DFT results

* clean NiSi(010) surface (indexed in Pnma with b as the shortest axis), surface Ni atom (bonded to 4 Si; level with the surface's top heavy atom; one of 4 alike): RPBE ΔSCF on r2SCAN+rVV10 geometries (remark: its lab check passed, but had no case like this; the thin slab distorts; the surface is metastable, as it has a lower form) Ni 2p3/2 core-level shift with respect to the substrate line -0.81 eV